## amorphous-phase InGaZnO4, Zn atom (bonded to 4 O; 3.76 Å from the defect) at an O vacancy holding two H (charge +2; as one H on metal and a hydroxyl; the missing O was bonded to 3 In and 1 Ga; nearest metals In at 2.1 Å, In at 2.2 Å, Ga at 2.3 Å, In at 2.4 Å and Ga at 3.4 Å)
r2SCAN results
remark: such values missed their lab check; a learned potential made the glass
quadrupole coupling C_Q of ⁶⁷Zn: 22.8 MHz
field-gradient asymmetry η: 0.57